{"compound": "SnZrSr₂O₆", "space_group": "No. 127", "method": "MACE-MPA-0 (machine-learned potential)", "volume [Å³ per atom]": 14.0}
{"compound": "Mg3P2", "space_group": "P-3m1", "method": "DFT-PBEsol", "elastic Debye temperature [K]": 446.4}